| crystal | space group | system | method | ionization potential [eV] |
|---|---|---|---|---|
| trigonal Bi2Pb2S5 | P-3m1 | two-dimensional structure, 1-layer slab | v2-sregTM | 6.27 |